1. BaSn2O3 (C2/m): r2SCAN+rVV10 hole density-of-states effective mass 1.4 mₑ, valence-band effective DOS at 300 K 4e+19 per cm³, energy spacing of the two uppermost valence bands 2.33 eV
2. Br6 Ga1 Tl5 (#12): r2SCAN+rVV10 calculated VBM–CBM gap 2.1 eV